## PtSiSr (space group P213), point defect Ca_{Sr}, 12.5% Ca
PBE results
unit cell dimension a: 6.537 angstrom
average distance from the dopant site to its 20 nearest neighbors: 3.652 angstrom
ΔV_atom/V_atom: -0.862 %